cubic BaSrAlNbO6 (F-43m, No. 216) by PBEsol (remark: doubtful: the cell and its end members may not have kept one structure) => formation energy referenced to the Fm-3m phases of Sr2AlNbO6 and Ba2AlNbO6 6.528 meV per atom